r2SCAN gives the Ca-Ag compound CaAg8 (space group I4/mmm) an electronic DOS at the Fermi energy of 0.37 per eV per atom.
r2SCAN gives the Nb-Ru-Zn compound Nb2RuZn3 (space group P63/mmc) an absorption cross section per particle volume (C_abs/V) for a small sphere immersed in water, 400 to 700 nm of 11 μm²/μm³ and an absorption cross section per particle volume (C_abs/V) for a small sphere immersed in water, 700 to 1350 nm of 3.7 μm²/μm³.
r2SCAN gives Rb2Cu3F8 (space group C2/m) a DOS effective mass m_d* of the conduction band of 19 m0, an effective density of states at the conduction band edge at 300 K of 2.1e+21 cm⁻³, a splitting between the lowest CB and the next like-spin CB of 0.13 eV, a hole eff. mass of 17 m0, a DOS effective mass m*_DOS (holes) of 18 m0 and an effective density of states in the valence band at 300 K of 1.9e+21 cm⁻³.
r2SCAN+rVV10 predicts that K2ZnBr4 (potassium zinc bromide) (space group P21) has a heat of formation of -1.6 eV/atom.
r2SCAN+U predicts that MnPaSi2O8 (space group I-4m2) has a magnitude of the spin contribution to the manganese magnetic moment in the presence of SOC of 3.74 μ_B and a total spin moment M_spin with spin–orbit coupling (SOC) of 4.02 μB per formula unit.
r2SCAN gives the Zr-Ir compound Zr4Ir (space group I4/m) a second-order elastic constant C16 of 17.1 GPa.
r2SCAN predicts that the La-Mg-Ru-Ir compound La2Mg4RuIr (space group Amm2) has a V_zz(Ru) of 12.4 ×10²¹ V/m², an EFG asymmetry parameter η at the Ru site of 0.34, a Ru quadrupolar coupling constant C_Q (absolute value) of 138 MHz and a highest pure quadrupole resonance frequency of ruthenium of 40.6 MHz.
r2SCAN+rVV10 gives MoSe4I (space group P-1) a shortest Se–Se distance of 2.33 Å, a Mo–Se nearest-neighbor distance of 2.54 Å and a Se–I nearest-neighbor distance of 2.94 Å.
r2SCAN+rVV10 predicts that BaRbAsS4 (space group P21/m) has a heat of formation of -1.2 eV/atom.
r2SCAN gives the Fe-Pt compound Fe7Pt6 (space group R-3m) (remark: metallic, and in good metals electrons carry most of the heat) a bulk-to-shear modulus ratio of 3.46, a longitudinal sound velocity of 4.46 km/s, a transverse elastic wave velocity v_t of 2.04 km/s, an average speed of sound of 2.30 km/s, a Debye temperature T_D of 287 K and a κ_min of 0.84 W m⁻¹ K⁻¹.
r2SCAN shifted to the HSE06 gap gives LiAcHf2N4 (space group Cmcm) a long-wavelength refractive index of 2.81, a high-frequency dielectric constant of 7.92, an optical constant n at 589 nm of 3.18, a long-wavelength birefringence of 0.180, a 589 nm birefringence of 0.634 and a photon energy hν at the 1 per micron onset of direct absorption of 1.65 eV.
r2SCAN gives Rh3Zn2Ge2 (rhodium zinc germanide) (space group R-3m) an occupation n_4p per Ge atom of 2.8 and a Ge 4p-band center vs. E_F (occupied states) of -4.29 eV.